Simulation summary

We ran DFT (r2SCAN) on Ga26N25Na8 [P3m1, trigonal] (wavelength: 633, thickness: 10) and found that its minimum principal-axis plasma energy ħω_p,min is 0.00 eV, its intermediate-to-maximum principal plasma frequency ratio is 1, its spectral width of the transparent region above the lowest plasmon frequency is 1.01 eV, its optical reflectance for 633 nm light is 10 %, its plasmonic quality factor −ε_1/ε_2 at 633 nm is 0.00 and its L* value is 28.